Simulation summary

* amorphous oxide with a metal composition of In:Ga:Zn = 1:3:2, Ga atom (bonded to 4 O; 3.25 Å from the defect) (the 2nd highest in coupling of 3 such) at interstitial H (charge -1; as a hydroxyl; nearest metals Ga at 2.4 Å, Zn at 2.4 Å, In at 2.7 Å, Ga at 3.0 Å and Ga at 3.0 Å): LAK on r2SCAN geometries (remark: such values missed their lab check; a learned potential made the glass; metals trap two of the electrons, and in HSE06 such forms are almost never as stable as charge +1) quadrupole interaction constant C_Q of the ⁷¹Ga nucleus 14.5 MHz
* low-cristobalite SiO₂ (101) facet terminated by single silanols at 4.9/nm², O atom (in C4H13MoN2O; bonded to H and Mo; accepting 2 H bonds from O) of the adsorbed product of the step O-Mo(NMe2)3* + H2O → O-Mo(NMe2)2(OH)* + HNMe2 (earlier: Mo(NMe2)4 binds at O-H and loses NMe2 as HNMe2), adsorbed at a surface density of 0.61 × 10¹⁴ per cm²: PBEsol ΔSCF on r2SCAN+rVV10 geometries (remark: its lab check passed, but had no case like this; not fully relaxed in its magnetic state; the product may have lower forms) O 1s core-level binding energy (CLBE, from the surface's pre-adsorption vacuum level, aligned to one measured peak) 537.59 eV, oxygen 1s core-electron binding energy shift (ΔCEBE) from the same level in the substrate -0.35 eV
* monoclinic hafnia in P2₁/c, no. 14, Zr-Zr pair (Zr_Hf–Zr_Hf), charge -1, spin 1/2, about C1 symmetry, nucleus: Hf with 7 O at 2.04 to 2.26 Å, 3.56 Å from the atom with the most spin: DD-PBE0 on HSE06 geometries (remark: hardly checked against measurements for such a metal; the isotropic part lacks core polarization) Hf-177 isotropic HFCC 9.10 MHz, dipolar ¹⁷⁷Hf hyperfine coupling constant T (A∥ = a_iso + 2T) -0.32 MHz
* clean (101̄0) surface of wurtzite ZnO, surface Zn atom (bonded to 3 O, and to C of the adsorbate; 0.3 Å above the adsorbate-free surface's top heavy atom; one of 2 alike) beside the adsorbed product of the step AlMe2* → AlMe* + Me* (earlier: AlMe3 monomer dissociates at its bond to Me), adsorbed at a surface density of 0.75 × 10¹⁴ per cm²: r2SCAN ΔSCF on r2SCAN+rVV10 geometries (remark: its lab check passed, but had no case like this; its calibration, in a metal, may not carry over; the product may have lower forms) Zn 2p3/2 core-level binding energy (CLBE, from the surface's pre-adsorption vacuum level, aligned to one measured peak) 1026.12 eV
* amorphous indium-gallium oxide (1:2 In:Ga), Ga atom (neighbours O at 1.82, 1.84, 1.85 and 1.86 Å; nearest metal Ga at 2.97 Å; 6.5 Å from the defect) at an O vacancy holding one H (charge 0; as H on metal; the missing O was bonded to 2 In and 2 Ga; nearest metals Ga at 1.7 Å, Ga at 2.3 Å, In at 2.4 Å, In at 2.6 Å and Ga at 3.6 Å): r²SCAN (remark: a learned potential made the glass; it may ionize in a larger cell; this form is never the stable one in HSE06) site-projected s spin magnetisation (PAW sphere) 0.009 electrons, p-electron spin moment of the atom within its PAW sphere 0.006 electrons, on-site d spin population (PAW sphere) 0.002 electrons
* splitting of surface-bound HCHO into surface-bound HCO and H on the rhodium (111) surface already carrying 1.9 ethylcyclopentadienyl ligands per square nanometer, in-plane cell area 1.57 nm²: rev-vdW-DF2 (remark: this method missed its lab check on clean surfaces' barriers; the clean surface's cell may differ in width) coverage-induced shift of the transition-state energy from its clean-surface value, both relative to the gas phase 0.08 eV
* gas-phase dissociative ionization e⁻ + MgCp(tBu) → Mg(tBu)⁺ + Cp + 2 e⁻: r2SCAN-D4//ωB97X-D3(BJ) (remark: not checked against measurements) 0 K thermochemical threshold energy 9.68 eV
* α-aluminum oxide in R3̄c, no. 167, Ru-for-Al substitution, charge +2, spin 3/2, about C3 symmetry, nucleus: Al with 6 O at 1.82 to 2.05 Å, 3.6 Å from the atom with the most spin, mean of 3 alike: DD-PBE0 on HSE06 geometries (remark: the isotropic part lacks core polarization) a_iso(²⁷Al) 0.92 MHz, ²⁷Al anisotropic hyperfine constant b (A∥ = a + 2b) 0.64 MHz
* hydroxylated rutile SnO2(110), with 4.7 terminal OH and 4.7 bridging OH per nm², reaction O-H* + WF6 → O-WF5* + HF (first ligand exchange), 1.29 nm² cell: r2SCAN+rVV10 (remark: not checked against measurements; sensitive to the slab's thickness) reaction energy from separated reactants to separated products -0.07 eV, energy of the separated products relative to the separated reactants, at the best site found -0.43 eV, energy of the adsorbed products relative to the separated reactants, before desorption -0.74 eV, energy required to desorb the gaseous product 0.67 eV
* gas-phase reaction Mn(SiH3)(CO)5 → Mn(CO)5 + SiH3: a collision-limit estimate on ωB97M-V//PBE0-D3(BJ) (remark: not checked against measurements) common logarithm of an upper bound on the high-pressure-limit rate constant in s⁻¹ at 200 °C -10.5, common logarithm of an upper bound on the high-pressure-limit rate constant in s⁻¹ at 300 °C -5.5, common logarithm of an upper bound on the high-pressure-limit rate constant in s⁻¹ at 400 °C -1.9
* amorphous indium-gallium oxide (2:1 In:Ga), O atom (bonded to 2 In and 1 Ga at 1.82 to 2.14 Å), quenched structure 5, no defects: r²SCAN (remark: such values missed their lab check; a learned potential made the glass) C_Q(¹⁷O) 4.94 MHz, asymmetry parameter of the nuclear quadrupole interaction 0.48
* the reaction Cu(hfac)(cod)* → Cu(CF3C(O)CC(CF3)O)(cod)* + H* on Al-terminated θ-CuAl2(001) precovered with 3.8 CH3 per nm², 1.83 nm² cell, cod: 1,5-cyclooctadiene, hfac: hexafluoroacetylacetonate: harmonic transition-state theory on optB88-vdW//rev-vdW-DF2 (remark: the same calculation in rev-vdW-DF2 missed its lab check on clean surfaces' barriers; the surface itself rearranges; the search may have missed a lower arrangement of the layer; may be too fast, as any rise to the separated fragments isn't counted) base-10 logarithm of the reaction probability per incident gas molecule at 300 °C, if not blocked by the layer 0.0
* one Ta atom on free-standing monolayer 1H-MoS2 with one S vacancy in the upper face, at 6% biaxial tension: RPBE on r2SCAN+rVV10 geometries (remark: not checked against measurements) penetration barrier from above, relative to the landing site 1.35 eV, permeation barrier through the sheet from the lower side, relative to the adsorption site where the atom lands 1.35 eV
* amorphous oxide with a metal composition of In:Ga:Zn = 1:1:2, 10 O atoms (those within 4 Å of the defect) at an O vacancy (charge 0; the missing O was bonded to 1 In and 2 Zn; nearest metals Zn at 1.9 Å, Zn at 2.0 Å, Ga at 2.7 Å, In at 2.7 Å and Zn at 3.5 Å): r²SCAN (remark: not checked against measurements; a learned potential made the glass) mean initial-state chemical shift in O 1s binding energy with respect to the same sites in the defect-free host 0.13 eV
* outward migration of atomic phosphorus at the silicon-terminated (011) surface of IrSi, b < a < c convention, P at 1.3 atoms/nm², hopping from its ground-state site 2.15 to 4.3 Å deep to that within 2.15 Å: rev-vdW-DF2 (remark: not checked against measurements; a whole plane shifted sideways, so it may depend on the slab's size; the saddle leads to a state with a displaced host atom) effective barrier for the overall process, ZPE not included 0.83 eV, ZPE correction to Ea -0.03 eV, pre-exponential factor at 300 °C 7.9e+12 s⁻¹
* adlayer of vtms on Al/Cu-terminated η2-CuAl(001) (axes b < c < a), 1.23 nm² cell, vtms: vinyltrimethylsilane, SiC5H12: rev-vdW-DF2 (remark: not checked against measurements; the surface itself rearranges; a forced packing, past saturation) average E_ads at 4.1 adsorbates/nm², negative for exothermic adsorption -0.14 eV
* Pca2₁ ZrO₂ with 6.25% Ga on cation sites, compensated by vacancies on 1.56% of O sites, Zr₃₀Ga₂O₆₃ SQS (one configuration), (001) film strained biaxially by -2%, collective polarization reversal, o-t-o path: GGA-PBEsol (remark: the same calculation in r2SCAN+rVV10 missed its lab check; real films switch at far lower fields) homogeneous-switching coercive field from the path's steepest slope, forward 10.7 MV/cm, Ec (intrinsic, max. path slope, backward) 7.3 MV/cm
* cubic yttria in Ia3̄, no. 206, H-Hf pair (Hᵢ–Hf_Y), charge +1, spin 1/2, on the Y site with 6 O at a mean 2.28 Å, about C1 symmetry, nucleus: O with 4 Y at 2.26 to 2.33 Å and 1 H at 2.48 Å, 2.48 Å from the atom with the most spin: PBEsol on HSE06 geometries (remark: this charge is never the stable one) a_iso(¹⁷O) -10.4 MHz, ¹⁷O anisotropic hfi parameter (A∥ − a)/2 -10.0 MHz, oxygen-17 quadrupole coupling constant (QCC) -1.16 MHz, local spin population from Voronoi analysis 0.063 electrons
* transition state for conversion of MoF₆ and CH₃CH₂OH into Mo(CH₃CH₂O)F₅ and HF by homogeneous vapor-phase protonolysis, singlet PES: ωB97X-D3(BJ) modulus of the imaginary frequency ω‡ 444 cm^-1, Hirshfeld fragment charge (first reactant) -0.09 e
* one Sb adatom at the A step of Ni(111), the step with a square microfacet: transition-state theory on RPBE (remark: the same calculation in r2SCAN+rVV10 missed its lab check on barriers; only a scale, as the barrier is under 3 kT) terrace diffusion hop rate per path at 100 °C 1.1e+11 s⁻¹, terrace diffusion hop rate per path at 250 °C 2.4e+11 s⁻¹, terrace diffusion hop rate per path at 400 °C 3.6e+11 s⁻¹
* gas-phase reaction CoCp2 + Si(OCH3)(OSiH3)3 → Co(CH3O)Cp + Si(OSiH3)3(cyclo[CHCHCHCHCH]), second reactant: a molecular model of a methoxy group; surface modeled: silica: PBE0-D3(BJ)//ωB97X-D3(BJ) (remark: not checked against measurements; another of the model's groups binds in the highest saddle, which may lie too low; spin-contaminated) H(TS) − H(separated reactants) at 298 K, doublet path, step 1 of 2 137.4 kJ mol⁻¹
* amorphous In2O3, reaction In-O + HCl → In-Cl + H-O of one molecule with one In-O bond, at one 2.24 Å bond picked as typical, with the attacked In bonded to 6 O, and the leaving O to 4 In at angles of 90°, 110° and 167° to the bond: rev-vdW-DF2 on r2SCAN+rVV10 geometries (remark: the same calculation in r2SCAN+rVV10 missed its lab check on reaction energies; a learned potential made the glass; other bonds change too; the search is unsure in glasses with a metal; the molecule falls apart with no barrier; includes a lasting rearrangement of the glass) reaction energy ΔE referenced to the isolated molecule and the bare glass, negative if favorable 1.86 eV
* O at a subsurface interstitial site of the Al/Rh-terminated RhAl(110) surface, energetically most favourable site up to 2.15 Å into the slab, at 1.3 O atoms per square nanometre: BEEF-vdW on rescaled rev-vdW-DF2 geometries (remark: the same calculation in rev-vdW-DF2 missed its lab check on pure metals) energy change on absorbing O from H₂O(g) and releasing H₂(g) (negative if energetically favourable) 2.69 eV, relative energy vs. surface O 3.28 eV
* Mo(110) (clean), band of the Si-F stretch of F bonded to Si (one mode per cell) at the reacting site before the step F* + SiF3* → SiF4 (earlier: SiF4 dissociates at its bond to F), in-plane cell area of 1.1 nm²: GGA-PBEsol d_avg of the bonds involved in the stretching mode 1.599 angstrom